Calculated properties

We ran DD-RSH-CAM on C18H10Cl2O2Se2 (#2) (at 4 GPa) and found that its calculated lowest direct band-gap energy E_dir is 2.223 eV.
When Hf3Y4 (#139) (+2% biaxial strain in the (001) plane) is calculated with PET-OMat-S (machine-learned potential), the cell volume per atom is 28 Å3/atom.